Calculated properties

gaseous AsMe2(OtBu)⁺, doublet, cation of: (tert-butoxy)dimethylarsine / ωB97X-D3(BJ) / center-to-ligand d_min(As–C): 1.910 Å / largest As–C separation between centre and ligand: 1.925 Å / d(As–O): 1.708 Å / C–As–C angle: 110 degrees / minimum C-As-O angle: 102 degrees / widest C–As–O angle: 113 degrees